DFT results

an orthorhombic AlMgCsF<sub>6</sub>(211) slab (space group Imma, orthorhombic) was studied in r2SCAN+rVV10, where its specific surface energy equals 0.85 J/m². Within DFT-r2SCAN, hexagonal Ba<sub>5</sub>As<sub>3</sub> (space group P6<sub>3</sub>/mcm, hexagonal) is found to have a formation enthalpy of -1.27 eV atom⁻¹. hexagonal Ga<sub>2</sub>Ir<sub>3</sub>Y (space group P6/mmm, hexagonal) was studied in DFT-r2SCAN, where its volume per atom equals 17.0 Å3/atom. orthorhombic PtAgAsS<sub>2</sub> (space group Cmc2<sub>1</sub>, orthorhombic) was studied in DFT-r2SCAN, where its volume per atom equals 19.4 Å3/atom.